DFT results

amorphous mixed oxide of indium, gallium and zinc in the atomic proportions 2:1:2, Zn atom (bonded to 5 O; 3.67 Å from the defect) at an O vacancy (charge +2; the missing O was bonded to 2 In, 1 Ga and 1 Zn; nearest metals Zn at 2.0 Å, Ga at 2.5 Å, In at 2.6 Å, In at 2.7 Å and Ga at 2.8 Å) / r²SCAN (remark: not checked against measurements; a learned potential made the glass; without the cell's charged background, about 0.2 eV higher per unit of positive charge; with the core hole its sign may differ) / initial-state ΔBE(Zn 1s) vs. the Zn mean in the defect-free film: -0.19 eV / initial-state Zn 1s core-level binding energy shift relative to the same atom in the defect-free structure: 0.31 eV
amorphous mixed oxide of indium, gallium and zinc in the atomic proportions 2:3:1, O atom (neighbours Ga at 1.86 Å (which has 4 O), Ga at 1.93 Å (5 O), In at 2.24 Å (6 O); 2.55 Å from the defect) at interstitial H (charge -1; as H on metal; nearest metals Ga at 1.7 Å, Zn at 1.7 Å, Ga at 2.5 Å, In at 3.5 Å and In at 3.6 Å) / HSE06 on r2SCAN geometries (remark: such values missed their lab check; a learned potential made the glass; usually not the lowest form at this charge; includes a lasting rearrangement of the glass) / C_Q(¹⁷O): 3.69 MHz / asymmetry η_Q of the quadrupole coupling tensor: 0.62
a-InGaZnO4 at a low density of 4.75 g/cm³, O atom (bonded to 1 In, 1 Ga and 1 Zn; 3.00 Å from the defect) at an O vacancy holding two H (charge 0; as two H on metals; the missing O was bonded to 2 In, 1 Ga and 1 Zn; nearest metals In at 2.0 Å, Ga at 2.3 Å, Zn at 2.6 Å, In at 2.6 Å and Zn at 3.5 Å) / LAK on r2SCAN geometries (remark: such values missed their lab check; a learned potential made the glass; includes a lasting rearrangement of the glass) / C_Q(¹⁷O): 4.56 MHz
4H-SiC (space group P63mc), Ge on Si's site next to a vacancy of Si, on the hexagonal site of Si and the hexagonal site of Si, net spin 3 μB at charge -1 and 2 μB at charge -2, in a metastable form at charge -2 / r²SCAN (remark: the spin is unsure; the pair isn't bound at some charges; such values missed their lab check) / emission bandwidth at 0 K for hole capture by a center of charge -2: 0.36 eV